First-principles data

θ-Al2O3 [C2/m], Ga on Al's site next to a vacancy of O, charge +1, spin 1/2, on the Al site with 4 O at a mean 1.77 Å and the O site with 3 Al at a mean 1.83 Å, about Cs symmetry, nucleus: O with 4 Al at 1.85 to 2.00 Å, 4.05 Å from the atom with the most spin
functional: DD-PBE0 on HSE06 geometries
remark: this charge is never the stable one; the sign means little, as η is near 1
¹⁷O NQCC: -1.85 MHz

monoclinic HfO2 [P21/c], Ca on Hf's site next to Sn on Hf's site, charge -1, spin 1/2, about C1 symmetry, nucleus: O with 3 Hf at 2.05 to 2.13 Å, 4.93 Å from the atom with the most spin
functional: PBEsol on HSE06 geometries
remark: this charge is never the stable one; the sign means little, as η is near 1
¹⁷O NQCC: -0.48 MHz